{"formula": "the reaction CH3C(C)N* → CH3CC* + N* on Al/Ni-terminated NiAl(110)", "xc": "optB88-vdW//rev-vdW-DF2", "remark": "not checked against measurements", "ΔE_rxn (species adsorbed separately) [eV]": 0.00}
{"formula": "surface step Al(acac)I2(ads) → Al(acac)I(ads) + I(ads) on RhAl(110) (Al/Rh termination)", "case": "acac: acetylacetonate", "xc": "rev-vdW-DF2", "remark": "this method puts whole depositions too far uphill; an adsorbate has partly split; a pose with a barely broken bond is lower", "ΔE_rxn (species adsorbed separately) [eV]": -0.02}
{"formula": "dissociation of adsorbed HCN into adsorbed CN and H on Mo/Si-terminated tetragonal MoSi2(110)", "xc": "optB88-vdW//rev-vdW-DF2", "remark": "not checked against measurements", "ΔE_rxn (species adsorbed separately) [eV]": 0.98}
{"formula": "amorphous HfO2 film surface with an areal OH density of 6.7/nm²", "case": "reaction O-H* + MoO2Cl2 → O-MoO2Cl* + HCl at a full inhibitor layer of 3-hexyne (bound by hexyne + H* → C6H11*; 2.5 per nm²), 1.19 nm² cell", "xc": "r2SCAN+rVV10", "remark": "not checked against measurements; one patch of a glass that a learned potential made", "reaction energy to the fully separated products, referenced to the separated reactants [eV]": 0.38}
{"formula": "the reaction Ni(acac)2* + H* → Ni(acac)* + Hacac* on Ni(111)", "case": "Hacac: acetylacetone (enol), acac: acetylacetonate", "xc": "RPBE//rev-vdW-DF2", "remark": "this method puts whole depositions too far uphill", "ΔE_rxn (species adsorbed separately) [eV]": -0.58}
{"formula": "C2H2(a) → CHC(a) + H(a) on the W(110) facet", "xc": "rev-vdW-DF2", "remark": "not checked against measurements", "ΔE_rxn (species adsorbed separately) [eV]": -0.01}
{"formula": "SiHN(CH3)2* → N(CH3)2* + SiH* over the Si-terminated (011) facet of IrSi (b < a < c)", "xc": "rev-vdW-DF2", "remark": "not checked against measurements", "ΔE_rxn (species adsorbed separately) [eV]": 0.67}
{"formula": "CH2CHC(a) → CHCHC(a) + H(a) on the Mo(321) facet", "xc": "rev-vdW-DF2", "remark": "not checked against measurements", "ΔE_rxn (species adsorbed separately) [eV]": -0.38}
{"formula": "decomposition of chemisorbed or physisorbed CH3NCHCH to surface-bound CH3NCHC and H on Co/Si-terminated CoSi(100)", "xc": "RPBE//rev-vdW-DF2", "remark": "not checked against measurements", "ΔE_rxn (species adsorbed separately) [eV]": 0.14}
{"formula": "clean Ru(0001) surface", "case": "reaction AlMe2(OiPr) → AlMe(OiPr)* + Me* (AlMe2(OiPr) = isopropoxodimethylaluminium) at a full inhibitor layer of aniline (bound by aniline → C6H6N* + ½ H2; 1.9 per nm²), less one molecule per cell,, 1.57 nm² cell", "xc": "r2SCAN+rVV10", "remark": "not checked against measurements", "adsorbed-product state energy with respect to the isolated reactants [eV]": -2.66}
{"formula": "amorphous phase of HfSiO4", "case": "reaction Si-O + H2O → Si-OH + H-O of one molecule with one Si-O bond, lowest found in a search over such bonds", "xc": "rev-vdW-DF2 on r2SCAN+rVV10 geometries", "remark": "the same calculation in r2SCAN+rVV10 missed its lab check on reaction energies; a learned potential made the glass; the search is unsure in glasses with a metal", "E(product) − E(empty glass) − E(free molecule) [eV]": -0.80}
{"formula": "reaction SiH3I* → SiH2I* + H* on Si-terminated ZrSi2(021) (axes c < a < b)", "xc": "optB88-vdW//rev-vdW-DF2", "remark": "not checked against measurements", "ΔE_rxn (species adsorbed separately) [eV]": -1.20}